crystal & system & functional & remark & solute binding energy at the most stable site relative to an interstitial site in bulk Rh, negative if bound [eV] \\
\hline
B-doped Σ9 (114)[1-10] symmetric tilt grain boundary of fcc Rh & 1 solute atom per 1.23 nm² & r2SCAN & this method missed its lab check & -0.62 \\
H segregant at the N-terminated Rh(111)/TiN(111) coincidence interface & area per solute 1.00 nm², supercell with 16:13 surface cells, rotation angle 13.9°, in-plane strains in TiN of -0.4% and -0.4% & PBEsol & not checked against measurements; an idealized interface, with no sites tried inside the TiN & -0.02 \\